| Crystal | Symmetry | System | Functional | Remark | Result |
|---|---|---|---|---|---|
| Ga2Si2S3O3 | P1 | on the lattice of Al2Si2S3O3 | r2SCAN meta-GGA | without LO-TO splitting | highest phonon wavenumber at q = 0 (without LO–TO splitting) 904 cm⁻¹ |
| orthorhombic Zn₂MgSeTe₂ | Imm2 | +2.25% shear, axes [100] and [010] | MN15 | - | calculated bandgap energy 3.49 eV |
| hexagonal AlPdNb | P6₃/mmc | - | GGA-PBEsol | without LO-TO splitting | highest phonon wavenumber at q = 0 (without LO–TO splitting) 310 cm⁻¹ |
| orthorhombic Cu₂MgSiS₄ | Pmn2₁ | +1.5% (001) biaxial strain, out-of-plane dimension fixed | TM | doubtful: the cell may not be fully relaxed | strain energy 3.745 meV per atom; average in-plane stress (tensile positive) 2.480 GPa |